First-principles data

compound  case  method  r_min(Mn–Ir) measured from the solute [angstrom]  Bader charge of the manganese solute [e]  Hirshfeld spin moment of the Mn solute [μ_B]  Voronoi cell volume of the Mn solute [Å3]
manganese impurity at the CSL Σ9 (221)[11̄0] symmetric tilt boundary in fcc iridium  preferred segregation site, areal solute density 1/0.89 nm⁻²  DFT-r2SCAN  2.65  1.03  3.48  14.2